According to LDA, S5SeTeZn7 (space group #160) (remark: doubtful: it includes the strain energy of another functional's geometry) has a formation enthalpy of -0.53 eV/atom. At the PBEsol+DMFT level, B4FePd3 (space group #25) shows a calculated band gap of 0.00 eV. At the LDA level, Sb2STe2 (space group Cm) (remark: doubtful: it relaxed to a cell whose proportions differ from the given one's by over 8%) shows an average volume per atom of 27.4 Å³ per atom. According to PBEsol, MoSe4Ta2 (space group #12) has a N(E) within ~0.2 eV of E_F of 0.538 states/eV per atom. According to rev-vdW-DF2, Ti4AuZn3 (space group P4/mmm) has a N(E) within ~0.2 eV of E_F of 1.185 states/eV per atom. According to rev-vdW-DF2, ordered TiI2.5Br0.5 (space group #38) (ε_biax = +3% in the (001) plane) has an elastic strain energy of 5.791 meV per atom and a ⟨σ_∥⟩ (tension positive) of 1.026 GPa. According to CHGNet 0.3.0 (machine-learned potential), Mg2AlSi2 (space group Immm) (-1.6% uniaxial strain along [010]) has an average volume per atom of 18.7 Å³ per atom. According to PET-OMat-S (machine-learned potential), NiO2F (space group C2221) (remark: without LO-TO splitting) has a highest phonon wavenumber at q = 0 (without LO–TO splitting) of 1133 cm⁻¹.